Simulation summary

[r²SCAN+rVV10] monoclinic AuRhCl4 (C2/c, #15): electron effective mass m* = 5.50 m0
[r2SCAN meta-GGA] CaAlCmO4 (I4mm): magnitude of e²qQ/h at the Al site = 6.68 MHz, maximum aluminum nuclear quadrupole resonance (NQR) frequency = 2.00 MHz
[r²SCAN+rVV10] triclinic CoSc6Br10 (P-1, #2): modulus of rigidity = 20.3 GPa, E-modulus = 49.4 GPa, negative ratio of transverse to axial strain = 0.22, calculated density = 4.24 g/cc, inverse volume compressibility = 28.4 GPa, universal anisotropy = 0.33
[r²SCAN+U] triclinic Mg3FeCr8O16 (P1, #1): VB1–VB2 splitting in the spin channel of the VBM = 0.75 eV
[r²SCAN+rVV10] CsAg3Se2 (P-3m1): VB1–VB2 splitting = 0.00 eV
[r2SCAN meta-GGA] monoclinic CeZrTaN3 (P2_1/m, #11): real part of the dielectric function at 633 nm = 2.0, imaginary part of the dielectric function at 633 nm = 14
[r2SCAN meta-GGA] tetragonal Mg3Au12In (P4/mmm, #123): absorptive part ε2 of the interband dielectric function averaged from 800 to 2500 nm = 18
[r2SCAN meta-GGA] orthorhombic Ra2AgO3 (Immm, #71): real part of the dielectric function at 633 nm = 4.7, imaginary part of the dielectric function at 633 nm = 0.91
[HSE06 hybrid DFT] tetragonal Tl2InPaF8 (I-4m2, #119): calculated VBM–CBM gap = 3.56 eV
[r²SCAN+U] monoclinic MnCr(PO4)2 (P2_1/m, #11): electron effective mass along b = 1.2 m0, electron effective mass along a = 15 m0
[r2SCAN meta-GGA] tetragonal LaPtZnGe2 (I-4m2, #119): imaginary part of the interband dielectric function at 0.5 eV = 7.1, imaginary part of the interband dielectric function at 0.75 eV = 17, imaginary part of the interband dielectric function at 1 eV = 39, imaginary part of the interband dielectric function at 1.25 eV = 32, imaginary part of the interband dielectric function at 1.5 eV = 27, imaginary part of the interband dielectric function at 2 eV = 17
[r2SCAN meta-GGA] tetragonal Ni7Sn2GeAs2 (I4/mmm, #139): N_3d(EF) of Ni in states/(eV·Ni atom) = 0.28, N_5s(EF) of Sn in states/(eV·Sn atom) = 0.075, N_5p(EF) of Sn in states/(eV·Sn atom) = 0.25, N_4s(EF) of Ge in states/(eV·Ge atom) = 0.024, N_4p(EF) of Ge in states/(eV·Ge atom) = 0.15, N_4s(EF) of As in states/(eV·As atom) = 0.018
[r2SCAN meta-GGA] Hf4FeN2 (Cmcm): average volume per atom = 14.5 Å³ per atom
[r²SCAN+U] monoclinic V2O2F3 (Cc, #9): me*[001] = 3.7 m0, electron effective mass along b = 9.5 m0
[r2SCAN meta-GGA] monoclinic Ti2PtCu (P2_1/m, #11): shortest Ti–Cu bond length = 2.65 Å, shortest Ti–Pt bond length = 2.66 Å
[r2SCAN meta-GGA] monoclinic Y4Ga2O9 (P2_1/c, #14): elastic stiffness constant C46 = 3.3 GPa
[r²SCAN+rVV10] orthorhombic RbAuPuTe3 (Cmcm, #63): heat of formation = -0.99 eV atom⁻¹
[HSE06 hybrid DFT] triclinic Tl2HgUCl6 (P1, #1): max. abs. magnetic moment per U atom (within atomic spheres) = 1.86 Bohr magnetons
[r2SCAN meta-GGA] monoclinic Ba2CeThN4 (P2/m, #10): number of 5p electrons per barium atom in filled states = 5.9, barium 5p band centre (filled states only, valence band top at zero) = -12.84 eV, number of 5d electrons per cerium atom in filled states = 1.8, cerium 5d band centre (filled states only, valence band top at zero) = -1.91 eV, number of 4f electrons per cerium atom in filled states = 0.9, cerium 4f band centre (filled states only, valence band top at zero) = -0.96 eV
[r2SCAN meta-GGA] monoclinic Sr2FeMoO6 (C2/m, #12): Curie temp. = 324 K, TMF = 413 K, Weiss temperature θW = 413 K, spin wave (SW) bandwidth WSW = 77 meV; vs experiment: Sr2FeMoO6 (double perovskite): Curie temperature 420 K (approximate, slightly oxygen-deficient (6-delta))
[r2SCAN meta-GGA] cubic CaEuReH6 (F-43m, #216): shortest Re–H bond length = 1.77 Å, shortest Ca–H bond length = 2.61 Å, shortest Eu–H bond length = 2.61 Å
[r²SCAN+U+rVV10] monoclinic Cs2LiMnCl6 (C2/m, #12): mean Cs Bader volume = 36.0 Å^3, mean Li Bader volume = 3.4 Å^3, mean Mn Bader volume = 9.4 Å^3, mean Cl Bader volume = 30.0 Å^3
[r2SCAN meta-GGA] rhombohedral Rh3Bi2S2 (R-3m, #166): number of 4d electrons per rhodium atom in filled states = 8.3, barycentre of the filled part of the Rh 4d band referenced to the Fermi energy = -2.74 eV, number of 6s electrons per bismuth atom in filled states = 1.8, barycentre of the filled part of the Bi 6s band referenced to the Fermi energy = -11.34 eV, number of 6p electrons per bismuth atom in filled states = 2.8, barycentre of the filled part of the Bi 6p band referenced to the Fermi energy = -3.98 eV
[r2SCAN meta-GGA] hexagonal Ti6Bi2As (P-62m, #189): modulus of rigidity = 45.6 GPa, E-modulus = 121 GPa, negative ratio of transverse to axial strain = 0.32, calculated density = 7.71 g/cc, inverse volume compressibility = 114 GPa, universal anisotropy = 0.26